Computed values

Ni substituting for Al at the (211) twin boundary in θ-CuAl$_{2}$, most stable site, one solute atom per 0.74 nm² / r2SCAN / minimum Ni-Al distance from the solute 2.47 Å / minimum Ni-Cu distance from the solute 2.48 Å / Voronoi volume V$_{V}$ of solute Ni 13.6 Å^3